Simulation summary

Crystal; Case; Functional; Remark; Result
the reaction Cu(dmap)* → Cu(CH3N(CH2)CH2CH(CH3)O)* + H* on Al/Cu-terminated θ-CuAl2(101); dmap: 1-dimethylamino-2-propoxide; harmonic transition-state theory on rev-vdW-DF2; this method missed its lab check on barriers; "log10(kf/s⁻¹) at 200 °C -4.5; log10(kf/s⁻¹) at 300 °C -1.3; log10(kf/s⁻¹) at 400 °C 1.0"
the reaction Ir(cod)(Cp)* + O* → Ir(cyclo[CCHCHCHCH])(cod)* + OH* on Ir(211); cod: 1,5-cyclooctadiene; harmonic transition-state theory on rev-vdW-DF2; "this method missed its lab check on barriers; an adsorbate's ring lies on the surface, and has nearly left its metal; the barrier may be far too high, as the path may not begin at the reactant's lowest pose"; "log10 of the site-normalized forward rate constant in s⁻¹ at unit coverages, 200 °C -2.0; log10 of the site-normalized forward rate constant in s⁻¹ at unit coverages, 300 °C 0.6; log10 of the site-normalized forward rate constant in s⁻¹ at unit coverages, 400 °C 2.4; log10 of the reverse rate constant in s⁻¹ at 300 °C, per site at unit coverages -10.7"
reaction Si2H6* + F* → SiH3SiH2* + HF* on Si-terminated MnP-type RhSi(011) (axes b < a < c) precovered with 10.1 F per nm²; 1.58 nm² cell; harmonic transition-state theory on RPBE//rev-vdW-DF2; "the surface itself rearranges; an adsorbed state may be short-lived; the layer has a lower arrangement that the search missed; the barrier may be too high, as the path starts above the reactants' lowest state; the layer rearranges into a lower form than its reference; may include a further rebuilding of the surface; a lower path, on which other bonds change too, may exist"; "log10 of the site-normalized forward rate constant in s⁻¹ at unit coverages, 200 °C -18.0; log10 of the site-normalized forward rate constant in s⁻¹ at unit coverages, 300 °C -12.5; log10 of the site-normalized forward rate constant in s⁻¹ at unit coverages, 400 °C -8.6"
reaction Ni(Me-amd)2* → Ni(Me-amd)* + Me-amd* on Al/Ni-terminated NiAl(110) precovered with 5.5 C2H5 per nm²; 1.64 nm² cell, Me-amd: N,N'-dimethylacetamidinate; harmonic transition-state theory on r2SCAN+rVV10//rev-vdW-DF2; "the same calculation in rev-vdW-DF2 missed its lab check on clean surfaces' barriers; the layer rearranges into a lower form than its reference; the barrier may be far too high, as the path may not begin at the reactant's lowest pose; counts from the reactant's rearranged layer; the top may be too high, as its layer is in a higher form than the reactant's; the search may have missed a lower arrangement of the layer; the barrier may be far too high, as the top wasn't joined to the reactant; getting through the layer probably has a higher barrier; no saddle, as the path falls straight to the products; may be too fast, as any rise to the separated fragments isn't counted"; "log10(kf/s⁻¹) at 200 °C 2.2; log10(kf/s⁻¹) at 300 °C 3.1; log10(kf/s⁻¹) at 400 °C 3.8"
fragmentation of surface-bound SiH3CH3 into CH3 and SiH3 adsorbates on Si-terminated NbSi2(10-12) after preadsorption of 16.3 × 10¹⁴ F atoms/cm²; 1.53 nm² cell; harmonic transition-state theory on rev-vdW-DF2; "this method missed its lab check on clean surfaces' barriers; the surface itself rearranges; it may split as it lands; the layer has a lower arrangement that the search missed; the layer rearranges into a higher form than its reference, and a lower one may exist; may include a further rebuilding of the surface; a lower path, on which other bonds change too, may exist"; "log10(kf/s⁻¹) at 200 °C -37.3; log10(kf/s⁻¹) at 300 °C -28.8; log10(kf/s⁻¹) at 400 °C -22.9"
H2O* → OH* + H* on Ru(0001) already carrying 5.9 × 10¹⁴ C2H5/cm²; 1.02 nm² cell; harmonic transition-state theory on r2SCAN+rVV10//rev-vdW-DF2; the same calculation in rev-vdW-DF2 missed its lab check on clean surfaces' barriers; "log10(kf/s⁻¹) at 200 °C 6.3; log10(kf/s⁻¹) at 300 °C 7.1; log10(kf/s⁻¹) at 400 °C 7.6; log10 of the reverse rate constant in s⁻¹ at 300 °C, per site at unit coverages 3.6; log10 of the reactive sticking coefficient at 300 °C, neglecting site blocking by the layer -5.0"
the reaction SiCl2N(CH3)2* → SiClN(CH3)2* + Cl* on Co/Si-terminated CoSi2(110); -; harmonic transition-state theory on r2SCAN+rVV10//rev-vdW-DF2; the same calculation in rev-vdW-DF2 missed its lab check on barriers; "log10(kf/s⁻¹) at 200 °C 10.0; log10(kf/s⁻¹) at 300 °C 10.7; log10(kf/s⁻¹) at 400 °C 11.2; log10 of the reverse rate constant in s⁻¹ at 300 °C, per site at unit coverages 11.1"
the reaction AlH3(N(CH3)3)* → AlH2(N(CH3)3)* + H* on Al-terminated Al3Ta(110) precovered with 3.6 N(CH3)2 per nm²; 1.4 nm² cell; harmonic transition-state theory on optB88-vdW//rev-vdW-DF2; "the same calculation in rev-vdW-DF2 missed its lab check on clean surfaces' barriers; an adsorbed state may be short-lived; the layer rearranges into a higher form than its reference, and a lower one may exist; only an estimate, as no saddle converged; may be too fast, as any rise to the separated fragments isn't counted"; "log10(kf/s⁻¹) at 200 °C 9.6; log10(kf/s⁻¹) at 300 °C 9.6; log10(kf/s⁻¹) at 400 °C 9.6"